1. Zr10In3Sb3 in P-62m, (10-10) surface: r2SCAN γ_surf 1.5 J/m^2
2. (112)-oriented LaPd₈Cu₄ surface in I4/mmm: r2SCAN γ_surf 1.6 J/m^2
3. Zr6NiGa2 in P-62m, (11-21) surface: r2SCAN γ_surf 1.7 J/m^2
4. (211)-oriented ZnInAlS₄ surface in I4̄: r2SCAN γ_surf 0.7 J/m^2